DFT results

Crystal; System; Theory; Remark; EIS relative to neutral DB + H2S(g) [eV]; ΔETS vs. DB⁰ + H2S(g) [eV]
unsaturated Ga bond with As_2O back-bonds near the interface of Al2O3 on cation-terminated In0.5Ga0.5As(001); 0.5 Å into the In0.5Ga0.5As from interface 2, the lower cation-terminated (001) face of In0.5Ga0.5As against Al2O3, total charge 0, reaction: Ga• + H2S → Ga-SH + H; r²SCAN; "one path at one site in one model; the released atom ends up bonded, not free; not checked against measurements"; -0.19; 0.72